DFT results

| Crystal | Symmetry | Case | experiment | Method | Result |
|---|---|---|---|---|---|
| Ca2Os2O7 | Imm2 | - | - | r2SCAN | mass per unit volume 7.03 g/cm³; decomposition energy ΔEd (compound minus competing phases) -34 meV atom⁻¹; cohesive energy per atom 5.68 eV per atom |
| LaTa2NbN6 | C2/m | no spin | - | r2SCAN | mass per unit volume 8.43 g/cm³; cohesive energy per atom 6.82 eV per atom |
| monoclinic Ru2TiO7 | C2/c | - | - | r²SCAN+rVV10 | mass per unit volume 5.75 g/cm³; decomposition energy ΔEd (compound minus competing phases) 16 meV atom⁻¹; cohesive energy per atom 5.58 eV per atom |
| trigonal SnCF8 | P31m | - | - | r²SCAN+rVV10 | mass per unit volume 2.95 g/cm³; decomposition energy ΔEd (compound minus competing phases) 55 meV atom⁻¹; cohesive energy per atom 4.13 eV per atom |
| monoclinic BeHgCu2O5 | P2 | - | - | r²SCAN+rVV10 | mass per unit volume 7.19 g/cm³; decomposition energy ΔEd (compound minus competing phases) 126 meV atom⁻¹; cohesive energy per atom 4.04 eV per atom; total density of states (TDOS) at EF 0.12 per eV per atom |
| tetragonal MoAg2S4 | I-42m | - | - | r2SCAN | mass per unit volume 4.17 g/cm³; cohesive energy per atom 3.67 eV per atom |
| monoclinic Ir2AsO5 | C2/m | - | - | r²SCAN+rVV10 | mass per unit volume 9.25 g/cm³; decomposition energy ΔEd (compound minus competing phases) 178 meV atom⁻¹; cohesive energy per atom 4.94 eV per atom; total density of states (TDOS) at EF 0.23 per eV per atom |
| body-centered tetragonal tin | I4/mmm | - | Sn (I41/amd): cohesive energy 70 kcal/mol (298 K); Sn (β (white), I41/amd): density 7.31 g/cm³ (293 K) | r2SCAN | mass per unit volume 7.22 g/cm³; decomposition energy ΔEd (compound minus competing phases) 234 meV atom⁻¹; cohesive energy per atom 2.99 eV per atom; total density of states (TDOS) at EF 0.50 per eV per atom |
| TmWO3(PO4) | R-3m | - | - | r²SCAN+rVV10 | mass per unit volume 5.48 g/cm³; decomposition energy ΔEd (compound minus competing phases) 198 meV atom⁻¹ |
| tetragonal HfGe2N4 | P4122 | - | - | r2SCAN | mass per unit volume 8.14 g/cm³; decomposition energy ΔEd (compound minus competing phases) 211 meV atom⁻¹; cohesive energy per atom 5.28 eV per atom |
| monoclinic SnGaO2 | C2/m | - | - | r²SCAN+rVV10 | mass per unit volume 6.37 g/cm³; decomposition energy ΔEd (compound minus competing phases) 148 meV atom⁻¹; cohesive energy per atom 4.61 eV per atom; total density of states (TDOS) at EF 0.17 per eV per atom |
| NbFe4Al8 | I4/mmm | - | - | r2SCAN | mass per unit volume 4.93 g/cm³; decomposition energy ΔEd (compound minus competing phases) 23 meV atom⁻¹; cohesive energy per atom 4.44 eV per atom; total density of states (TDOS) at EF 0.44 per eV per atom |
| Ba3RuO5 | P4/mmm | no spin | - | r2SCAN | mass per unit volume 6.64 g/cm³; cohesive energy per atom 5.34 eV per atom; total density of states (TDOS) at EF 0.462 per eV per atom |
| rhombohedral ZnCoTiSb2 | R3m | - | - | r²SCAN+rVV10 | mass per unit volume 6.51 g/cm³; decomposition energy ΔEd (compound minus competing phases) 118 meV atom⁻¹; cohesive energy per atom 3.74 eV per atom; total density of states (TDOS) at EF 0.18 per eV per atom |
| cubic Rh4CoFe3 | Im-3m | - | - | r2SCAN | mass per unit volume 9.95 g/cm³; decomposition energy ΔEd (compound minus competing phases) 4 meV atom⁻¹; cohesive energy per atom 5.24 eV per atom; total density of states (TDOS) at EF 0.54 per eV per atom |
| monoclinic IrAl2O5 | P21/c | - | - | r2SCAN | mass per unit volume 7.31 g/cm³; decomposition energy ΔEd (compound minus competing phases) 26 meV atom⁻¹; cohesive energy per atom 5.96 eV per atom; total density of states (TDOS) at EF 0.20 per eV per atom |
| monoclinic copper(II) tantalate (CuTa2O6) | P21/c | - | - | r2SCAN | mass per unit volume 8.43 g/cm³; decomposition energy ΔEd (compound minus competing phases) 27 meV atom⁻¹; cohesive energy per atom 6.64 eV per atom |
| orthorhombic Sr5O3 | Cmcm | - | - | r2SCAN | mass per unit volume 3.94 g/cm³; decomposition energy ΔEd (compound minus competing phases) 216 meV atom⁻¹; cohesive energy per atom 4.20 eV per atom |
| orthorhombic Ni3CoFe2B3 | Fmmm | - | - | r2SCAN | mass per unit volume 7.99 g/cm³; decomposition energy ΔEd (compound minus competing phases) 36 meV atom⁻¹; cohesive energy per atom 5.41 eV per atom; total density of states (TDOS) at EF 0.53 per eV per atom |
| rhombohedral sulphur (S) | R-3m | - | S (phase not stated): density 2.1 g/cm³ (293 K, higher of two allotrope values) | rev-vdW-DF2 | mass per unit volume 2.23 g/cm³; decomposition energy ΔEd (compound minus competing phases) 48 meV atom⁻¹ |
| triclinic Zn2Ba3O5 | P-1 | - | - | r2SCAN | mass per unit volume 5.86 g/cm³; decomposition energy ΔEd (compound minus competing phases) 27 meV atom⁻¹; cohesive energy per atom 4.68 eV per atom |
| Cu2O3 | Fdd2 | - | - | r²SCAN+rVV10 | mass per unit volume 6.05 g/cm³; cohesive energy per atom 3.96 eV per atom |
| CuSnSbS4 | Pnma | - | - | r²SCAN+rVV10 | mass per unit volume 4.72 g/cm³; cohesive energy per atom 3.63 eV per atom |
| triclinic SnGaSbSe5 | P-1 | - | - | r²SCAN+rVV10 | mass per unit volume 5.47 g/cm³; decomposition energy ΔEd (compound minus competing phases) 10 meV atom⁻¹; cohesive energy per atom 3.31 eV per atom |